Task: estimate the HSE result for oxygen vacancy (V_O) close to the interface between amorphous Al2O3 and amorphous InGaZnO4 (at a depth of 6.6 Å in amorphous InGaZnO4 from interface 2, with 2 Ga, 1 In and 1 Zn nearest neighbors) (remark: one site in one model; one charge is only metastable; the glass itself may hold the carrier; includes a wider rearrangement of the stack; not converged with the cell's size; a lower structure may be missing; this method missed its lab check).
Answer: (+2/+1) charge transition level above the VBM of amorphous InGaZnO4 2.76 eV, trap level (+2/+1) below E_C of a-InGaZnO4 -0.13 eV, (+2/+1) charge transition level above the VBM of amorphous Al2O3 2.69 eV and trap level (+2/+1) below E_C of a-Al2O3 2.74 eV

Task: estimate the HISS result for oxygen vacancy (V_O) close to the interface between amorphous SiO2 and amorphous InGaZnO4 (within a-SiO2, 3.0 Å beyond interface 2, first shell of 2 Si) (remark: one site in one model; one charge is only metastable; not converged with the cell's size; the same calculation in HSE06 missed its lab check).
Answer: (+2/+1) charge transition level above the VBM of amorphous InGaZnO4 6.59 eV and (+2/0) charge transition level above the VBM of amorphous InGaZnO4 4.87 eV